1. Ti2ZrN3 (space group P-3m1), neutral interstitial H (H_{i}), periodic cell with 24 atoms: DFT-LDA density of states N(E) averaged over approximately EF ± 0.4 eV 0.375 states/eV per atom
2. MoWS2Te2 (space group Pm), Sb at the S position (Sb_{S}) (site 4 of 4), 12.5% Sb substitution: vdW-DF-C09 density of states N(E) averaged over approximately EF ± 0.4 eV 0.323 states/eV per atom